DFT results

K₂Au₈Sn₃Ge (space group No. 42)
functional: PET-OMAD-S (machine-learned potential)
remark: doubtful: the cell and its end members may not have kept one structure
ΔE_mix vs. I4/mcm KAu₄Sn₂ and I4/mcm KAu₄Ge₂: 3.129 meV per atom